First-principles data

A vacancy on the oxygen sublattice (VO) in Ba2In2O5 in #46 (Wyckoff 8c, x = 0.01, y = 0.75, z = 0.25) was studied in r2SCAN with HSE06 band edges (remark: further charges may be stable), where its (2+/+) CTL above the VBM equals 1.74 eV and its (2+/+) CTL below the CBM equals 0.45 eV.